monoclinic Mg$_4$Cd$_2$S$_2$Te$_3$Se (Cm, monoclinic) | TASK | m$_h$* (harmonic average over directions) 0.475 m₀